Computed values

| crystal | space group | system | functional | mean NN distance [Å] | minimum first-shell distance around S [Å] | longest center-to-vertex distance in the S coordination polyhedron [Å] |
|---|---|---|---|---|---|---|
| CdPb2S3 | Immm | (001) biaxial strain, ε_∥ = +1.6%, ε_⊥ = 0 | r2SCAN | 2.825 | 2.750 | 3.085 |